DFT results

Crystal & System & Functional & Remark & Result \\
\hline
(V_S + H) near the interface of monolayer MoS$_{2}$ with an overlying amorphous SiO$_{2}$ film & 1.5 Å into the monolayer MoS2 from interface 1 & HISS & one site in one model; one charge is only metastable; the same calculation in HSE06 missed its lab check & transition level above valence band of monolayer MoS2 (-1/-2) 2.66 eV \\
near-interfacial H_i defect in the a-Al$_{2}$O$_{3}$/single-layer MoS$_{2}$ heterostructure & 0.4 Å into the monolayer MoS2 from interface 2, bonded to 1 O at charge +1, bonded to 1 Al at charge -1 & TASK & one site in one model; one charge is only metastable; not converged with the cell's size; its depth differs with its charge; the same calculation in HSE06 missed its lab check & transition level above valence band of monolayer MoS2 (0/-1) -0.14 eV \\